Computed values

- Ge (germanium) in P43212, No. 96, (100) face, H-terminated 11.9 Å slab: DFT-HSE06 theoretical lowest direct bandgap 1.617 eV
- Be2HgZnS4 in Cm, No. 8, (010) face, 7.3 Å slab: HSEsol theoretical lowest direct bandgap 3.300 eV
- BaCdAsF in P4/nmm, No. 129, (100) face, 13.1 Å slab: DFT (LDA) theoretical lowest direct bandgap 0.897 eV
- RbAuCdS2 in Pcca, (001) surface, 3.5 Å film: DFT-r2SCAN theoretical lowest direct bandgap 2.027 eV